Compound & Case & Method & Effective CN of H & Mean bond length of hydrogen atoms [Å] \\
\hline
polar orthorhombic (Pca21) HfO2 with Y on 6.25% of the cation sites and H on 3.12% of the anion sites & stress-free, one quasi-random Hf30Y2O62H2 cell & r²SCAN+rVV10 & 3.0 & 2.136 \\